Crystal, Space group, System, Theory, Remark, Result
the gas-phase ion-pair formation e⁻ + SiH3(iPr) → SiH3⁻ + iPr⁺ + e⁻, -, -, B2GP-PLYP-D3(BJ)//ωB97X-D3(BJ), not checked against measurements, minimum energy thermochemically required for the reaction at 0 K 9.45 eV
the reaction CH3CCHCCH* → CH2CCHCCH* + H* on Mo(321), -, -, optB88-vdW//rev-vdW-DF2, the same calculation in rev-vdW-DF2 missed its lab check, activation energy (Ea) relative to the adsorbed reactant state 0.50 eV
cubic AlAs, -, "Zr dopant on an Al site, in the q = +1 charge state", PBEsol (partly with r2SCAN force constants) + T-matrix, not checked against measurements; the defect's scattering is probably a little low; a weak resonance can come from the cell's size, phonon frequency at the scattering resonance 1.7 THz
"dimerized Si(100) (2×1) with a monolayer of H, one on each dimer atom", -, "C atom (in C2H6Al; bonded to 3 H and Al; one of 2 alike) of reacted AlHMe2 (inserted into a surface Si-Si bond), areal coverage of 0.85 per square nanometer", r2SCAN on r2SCAN+rVV10 geometries, other products may be lower, "ground-state q_Bader(C) -0.71 e; Q_Bader of C (final state, incl. core-hole charge) -1.37 e; adsorbate Bader electron gain in the core-hole state (overstates charge transfer) 0.19"
AlN(101̄0) at zero adsorbate coverage, -, "etch step *NH2 + *NH → *N + NH3(g) (NH3 forming from NH2 and a neighbouring NH; once the site has reacted with 3 HF), simulation cell with a 0.93 nm² cross-section parallel to the surface", r2SCAN+rVV10, not checked against measurements; a better way to the gas may need less; the initial surface may have a lower form, "highest overall barrier between any state and a later state, with the desorption step counted 4.93 eV"
Zr_Mo defect in a free-standing 2H-MoTe₂ monolayer, -, -, HSE06, "the spin is unsure; such sites, shapes and spins missed their lab check", N_↑ − N_↓ (q = +1) 3 Bohr magnetons; N_↑ − N_↓ (q = 0) 2 Bohr magnetons
InGaZnO₄, #10, "Co dopant on a Ga site, Ga and Zn ordered in rows, charge +1, spin 3/2, about Cs symmetry, nucleus: Zn with 4 O at 1.97 to 2.01 Å, 3.36 Å from the atom with the most spin, mean of 2 alike", r2SCAN on HSE06 geometries, the ground state is unsure; the isotropic part lacks core polarization, a_iso(⁶⁷Zn) 1.19 MHz; axial hyperfine parameter b(⁶⁷Zn) (where A∥ = a + 2b) 0.55 MHz
Ir, #225, "suspended (110)-oriented film, 1.09 nm in thickness,, 8-atomic-layer slab, ordered N adsorption on the top side at a coverage of 9.5 × 10¹⁴ atoms/cm², conduction along [11̄0] at 300 K", PBEsol + non-self-consistent spin-orbit coupling on rescaled r2SCAN geometries, not checked against measurements; for the clean film: a lower magnetic state may have been missed; for the clean film: functionals differ widely on its moments, ballistic conductance normalized to the clean-film value in the same crystallographic direction 0.988
"the aqueous conversion of [Co(C4H4O5)(H2O)3] (octahedral, quartet, ligand bound by 1 alcohol OH and 2 carboxyl O, protonated at coordinated alcohol O) to [Co(C4H4O5)(H2O)5] (octahedral, quartet, ligand bound by 1 carboxyl O, protonated at alcohol O)", -, "balanced by liquid water; ligand, in any protonation state: L-malate", LC-ωPBE-D3(BJ)/SMD//B3LYP-D4 with no outer waters, not checked against measurements, ΔG⦵ at 25 °C 21.3 kJ/mol
cubic BAs, #216, Al dopant on a B site, DD-RSH-CAM, -, "distance between Al and its nearest neighbor As in the 0 charge state 2.28 Å; Al off-site displacement, q = 0 0.01 Å"
amorphous oxide with a metal composition of In:Ga:Zn = 1:1:2, -, "O atom (neighbours Ga at 1.86 Å (which has 4 O), Zn at 1.96 Å (4 O), In at 2.08 Å (6 O)), defect-free, quenched sample 4, rearranged to a lower-energy structure, broadened by 1 eV, energy axis aligned to the experimental ZnO peak", LAK with a full core hole on r2SCAN geometries, not checked against measurements; a learned potential made the glass, O K-edge XAS cross section at the maximum of the sole peak 0.96 Mb
gaseous HtBu-amd, -, "name: N,N'-di-tert-butylacetamidine", r2SCAN-D4//ωB97X-D3(BJ), -, adiabatic ionization energy (AIE) 7.09 eV
3C-SiC, F-43m, "Ni on C's site, charge +2, Ni relaxed off the site, like an interstitial beside a vacancy, no free-carrier scattering, 1e20 defects/cm³", PBEsol (partly with r2SCAN force constants) + T-matrix and Boltzmann transport, "the same calculation in r2SCAN missed its lab check on dopants that give free carriers; may not be converged in the phonon mesh; from a small supercell, whose images affect the defect strongly", LTC at 300 K with the defect modelled solely by its mass difference ΔM 250 W/m·K
amorphous oxide with a metal composition of In:Ga:Zn = 1:3:2, -, "O atom (bonded to 1 In, 1 Ga and 1 Zn; 3.24 Å from the defect) at an O vacancy holding one H (charge -1; as H on metal; the missing O was bonded to 1 In and 2 Ga; nearest metals Ga at 1.5 Å, Ga at 1.7 Å, In at 2.7 Å, Zn at 3.1 Å and In at 3.5 Å)", LAK on r2SCAN geometries, "such values missed their lab check; a learned potential made the glass; metals trap two of the electrons, and in HSE06 such forms are almost never as stable as charge +1", C_Q (e²qQ/h) of ¹⁷O 4.46 MHz
adsorbed CCHCO on Rh(111), -, -, rev-vdW-DF2, -, shortest C–Rh bond length between adsorbate and surface 1.94 Å; shortest O–Rh bond length between adsorbate and surface 2.15 Å; maximum C–C bond distance in the adsorbate 1.46 Å; length of the C–H bond in the adsorbed state 1.10 Å; length of the C–O bond in the adsorbed state 1.28 Å
Hf₂Si, #140, "single Hf self-diffusion hop by the vacancy mechanism, migration path of 3.3 Å, initial-to-final site vector (-0.31, 0, -0.5) in crystal coordinates", RPBE + a wind-force scattering model, the same calculation in r2SCAN missed its lab check; its sign is often wrong in transition metals, "electron-wind parameter K = ρZ_wind for I ∥ jump vector, counted negative when the wind drives the atom along the electron flow -85 uOhm cm"
3-hexyne adsorbed on amorphous SiO2 with 2.1 OSiMe3 and 2.1 OH per nm², -, "coverage 0.69 per nm², intact", r2SCAN+rVV10, "distant slab atoms move, so it may depend on the cell's size; one small patch, and a learned potential made the glass; the surface is metastable, as it has a lower form; at best metastable, as a reacted form is lower in r2SCAN+rVV10", shortest adsorbate-surface H(ads)···O(surf) contact (non-bonded) 2.43 Å
Ti₅Si₃, #193, "Sn dopant on a Si site, Δμi ≤ 0 and vacancy E_f ≥ 0 as the only bounds on the rich limits, no limits from other compounds", optB86b-vdW on r2SCAN geometries, not checked against measurements, heat of solution of bulk tin at the Ti-rich limit -0.61 eV; heat of solution of bulk tin at the Si-rich limit 1.45 eV
tetragonal (P42/nmc) HfO2 with Ca on 3.12% of the cation sites and compensating vacancies on 1.56% of the O sites, -, "clamped to the polar phase's (111) plane at +3% biaxial strain, in its own lowest orientation, one quasi-random Hf31CaO63 cell", PBEsol, "not checked against measurements; the tetragonal cell is distorted, and is tetragonal only on average", mean optical dielectric constant 5.06
clean (0001) surface of ruthenium, -, "band of the rock of CH3 bonded to Ru and Si (mixed with the rock of CH3 bonded to Si; the highest in wavenumber of 3 such; one mode per cell) at the reacting site before the step Cl* + SiMe3* → SiMe3Cl (earlier: SiMe3Cl dissociates at its bond to Cl), cell covering 1.0 square nanometres", r2SCAN+rVV10, -, weight of the assigned motion in the band 48 %
one Ni atom on free-standing monolayer 1H-WS2 with two neighbouring S vacancies in the upper face, -, "where it lands from above, in a periodic sheet of 79 atoms", HSE06+rVV10 on r2SCAN+rVV10 geometries, -, E_HOMO − E_vac (atom side) -6.04 eV; E_LUMO vs. vacuum level on the side with the atom -4.31 eV
"initially bare Si0.5Ge0.5(100), with buckled dimers (p(2×2)), after adsorbing 13.1 F per nm²", -, "removal of one surface atom as SiF3(g), simulation cell with a 1.23 nm² cross-section parallel to the surface", RPBE//r2SCAN+rVV10, "not checked against measurements; a rebuilt layer, which a real surface needn't reach; an upper bound; one random arrangement of the alloy", "removal energy at the easiest site found, with any ligands taken from the surface 2.06 eV"
gaseous B(tBu)Cl2⁺, -, "doublet, cation of: (tert-butyl)dichloroborane", ωB97X-D3(BJ), -, vibrational zero-point energy 3.439 eV
rutile TiO2 with 2 Al for Ti and 1 O vacancy in 16 formula units, -, "lowest arrangement found, (110) film clamped to the lattice of IrO2, space group Cm", r2SCAN+rVV10, not checked against measurements; the rutile cell can't hold a distortion that may lower it; for one orientation of the dopants, effective coordination number (ECoN) of Ti 5; maximum displacement of titanium atoms from their ideal sites 0.48 Å; maximum displacement of oxygen atoms from their ideal sites 0.21 Å
beta-Si₃N₄, -, "Ga dopant on a Si site, charge 0, spin 1/2, about Cs symmetry, nucleus: N with 2 Si at 1.77 Å and 1 Ga at 1.95 Å, with the most spin", HSE06, -, atomic p spin population ρp (PAW sphere) 0.476 electrons
Si(111)–SiO₂ interface, -, "O vacancy (charge 0; 5.1 Å into the amorphous SiO2 from the interface; nearest its centre are Si at 1.3 Å, Si at 1.4 Å and O at 2.3 Å) in a stack", PBEsol on HSE06 geometries, atoms' shifts narrowly missed their lab check; one small model of the interface, defect-induced initial-state O 1s core-level shift for one atom 3.6 Å from the defect center 0.08 eV; defect-induced initial-state Si 2p binding-energy shift for one atom 3.7 Å from the defect center (lower-valued of 2 site types at that distance) -0.07 eV; initial-state Si 2p core-level shift (CLS) in binding energy due to the defect for a single atom at 3.7 Å from its centre (higher in value of 2 inequivalent sites there) 0.01 eV; defect-induced initial-state O 1s core-level shift for one atom 3.9 Å from the defect center -0.02 eV
gas-phase dissociative ionization e⁻ + GeCl4(NHMe2) → GeCl4 + HNMe2⁺ + 2 e⁻, -, -, B2GP-PLYP-D3(BJ)//ωB97X-D3(BJ), not checked against measurements, minimum energy thermochemically required for the reaction at 0 K 8.54 eV
SiCl₂N(C(CH₃)(NCH(CH₃)₂))(CH(CH₃)₂)* → iPr-amd* + SiCl₂* on the Ni-terminated δ-Ni₂Si(100) surface (axes b < a < c), -, "iPr-amd: N,N'-diisopropylacetamidinate", optB88-vdW//rev-vdW-DF2, the same calculation in rev-vdW-DF2 missed its lab check, activation energy (Ea) relative to the adsorbed reactant state 0.52 eV
Mo₅Si₃, #140, "Mo self-interstitial, lowest-energy non-dumbbell interstitial found, in an open site", r2SCAN + dilute-defect thermodynamics with r2SCAN vibrations, not checked against measurements, "log10 of the equilibrium defect site fraction (per lattice site) at 400 °C, on-stoichiometry -42.4; lg cd at thermal equilibrium, 400 °C, +0.2 at.% Mo off stoichiometry, cd per lattice site -40.1; lg cd at thermal equilibrium, 400 °C, +0.2 at.% Si off stoichiometry, cd per lattice site -45.1"
zinc-blende GaAs, #216, Ba dopant on a Ga site, r2SCAN with HSE06 band edges, this method missed its lab check on levels, "0–0 transition energy for electron capture starting from charge state 0 0.71 eV; dFC (electron capture, initial charge state 0) 0.35 eV; avg. phonon energy (e⁻ capture at q = 0) 19 meV; classical CC-diagram barrier to nonradiative electron trapping by a defect of charge 0 0.10 eV; spectral width of the emission at T = 300 K (e⁻ capture, initial q = 0) 0.32 eV"
amorphous Ga₂O₃ network, -, "reaction Ga-O + H2O → Ga-OH + H-O of one molecule with one Ga-O bond, single typical site: bond length 1.84 Å, Ga under attack with 5 O neighbors, departing O with 3 Ga neighbors and angles to the bond of 99° and 129°", PBE0-D3(BJ) on r2SCAN+rVV10 geometries, not checked against measurements; a learned potential made the glass; other bonds change too; the search is unsure in glasses with a metal, initial-state energy (molecule next to the bond) referenced to the free gas and the bare glass -0.72 eV
gas-phase reaction HfI4 + cyclo[CH2SiH2CH2SiH2] → Hf(CH2SiH2CH2SiH2I)I3, -, second reactant: a molecular model of a carbosilane ring of two Si; surface modeled: a low-k organosilicate, transition-state theory with Eckart tunneling on PW6B95-D3(BJ)//ωB97X-D3(BJ), "not checked against measurements; another of the model's groups binds in the highest saddle, which may lie too low", "log10 k at 100 °C (high-pressure limit, k in cm³ molecule⁻¹ s⁻¹) -25.8; log10 k at 200 °C (high-pressure limit, k in cm³ molecule⁻¹ s⁻¹) -23.5; log10 k at 300 °C (high-pressure limit, k in cm³ molecule⁻¹ s⁻¹) -22.0; log10 k at 400 °C (high-pressure limit, k in cm³ molecule⁻¹ s⁻¹) -21.0"